crystal & space group & case & theory & calculated energy gap [eV] & experiment \\
\hline
zinc telluride (ZnTe) & P63/mmc & initial structure: NiAs type & HSE & 0.00 & ZnTe (zincblende, F-43m): band gap = 2.3 eV \\
PtZr3S6Se2 & R-3m & -0.8% axial strain in the [0001] direction & r²SCAN50 & 3.21 & - \\